First-principles data

4H-silicon carbide, C_{Si}-Mg_{Si}, 4H polytype, charge +1, spin 3/2, on the hexagonal site of Si and the quasi-cubic site of Si, about Cs symmetry, nucleus: C with 3 Si at 1.85 to 1.86 Å and 1 Mg at 2.13 Å, 3.15 Å from the atom with the most spin, mean of 2 alike; HSE06; principal ¹³C hyperfine coupling constant of smallest magnitude: -0.18 MHz; intermediate-magnitude principal value of the ¹³C hyperfine tensor: 1.14 MHz; principal ¹³C hyperfine coupling constant of largest magnitude: 41.5 MHz; core-polarization contribution to the ¹³C isotropic hyperfine coupling constant: -16.4 MHz
cubic diamond (carbon), B_{C}-O_{C}, charge -2, spin 1/2, about C1 symmetry, nucleus: C with 4 C at 1.53 to 1.55 Å, 2.33 Å from the atom with the most spin, the higher in isotropic coupling's size of 2 such; HSE06; principal ¹³C hyperfine coupling constant of smallest magnitude: 43.2 MHz; intermediate-magnitude principal value of the ¹³C hyperfine tensor: 43.5 MHz; principal ¹³C hyperfine coupling constant of largest magnitude: 54.8 MHz; core-polarization contribution to the ¹³C isotropic hyperfine coupling constant: -2.91 MHz